[DFT (r2SCAN)] L21 MnFe2Si, Mg at the Si position, site fraction 1/8 (remark: doubtful): density of states N(E) averaged over approximately EF ± 0.4 eV = 0.613 states/eV per atom, spin polarisation in the vicinity of the Fermi level = 87.03 %, total magnetic moment per cell = 22 μB, maximum spin magnetic moment on a single atom = 2.930 μB
[DFT-PBEsol] trigonal Ba3SrMg8 in P3m1, No. 156, neutral Mg-site vacancy (site 1 of 4), 36-atom simulation cell: density of states N(E) averaged over approximately EF ± 0.4 eV = 0.842 states/eV per atom
[r2SCAN+SOC] YAuAl in Pnma, Pt substituting for Au, 1 in 8: density of states N(E) averaged over approximately EF ± 0.4 eV = 0.489 states/eV per atom
[DFT-PBEsol] rhombohedral FeRh4Si2 in R-3m, No. 166, Zn at the Fe position, site fraction 1/4: density of states N(E) averaged over approximately EF ± 0.4 eV = 0.486 states/eV per atom, spin polarisation in the vicinity of the Fermi level = -27.76 %, total magnetic moment per cell = 12.04 μB, maximum spin magnetic moment on a single atom = 3.068 μB
[r2SCAN+D3(BJ)-ATM] CaSi3 in I4/mmm, Al substituting for Si (site 2 of 2), 1 in 48: density of states N(E) averaged over approximately EF ± 0.4 eV = 0.321 states/eV per atom
[HISS+SOC] Mo2Pt4Ni3 in C2/m: density of states N(E) averaged over approximately EF ± 0.4 eV = 0.376 states/eV per atom
[DFT (r2SCAN)] tetragonal Ba2Rh3IrSn4 in P-4m2, No. 115, Cd at the Sn position (site 2 of 3), site fraction 1/16: density of states N(E) averaged over approximately EF ± 0.4 eV = 0.574 states/eV per atom
[r2SCAN+rVV10] tetragonal Sr2Mg5In3 in P-4m2, No. 115 (remark: doubtful): density of states N(E) averaged over approximately EF ± 0.4 eV = 0.472 states/eV per atom
[hybrid DFT (HSE06)] orthorhombic SrCaRu2O6 in Amm2, No. 38, P at the O position (site 2 of 4), site fraction 1/18: density of states N(E) averaged over approximately EF ± 0.4 eV = 0.277 states/eV per atom
[HISS] monoclinic BaNbP2O8 in C2/m, No. 12 (remark: doubtful: the average over energy may be far from the value at the Fermi level itself, and can even change the other way): density of states N(E) averaged over approximately EF ± 0.4 eV = 0.181 states/eV per atom
[DFT (r2SCAN)] delta-MoN in P63mc, Sc substituting for Mo (site 1 of 2), 1 in 16: density of states N(E) averaged over approximately EF ± 0.4 eV = 0.421 states/eV per atom
[SG4] cubic InNiSb in F-43m, No. 216, neutral In-site vacancy, 24-atom simulation cell (remark: doubtful): density of states N(E) averaged over approximately EF ± 0.4 eV = 0.422 states/eV per atom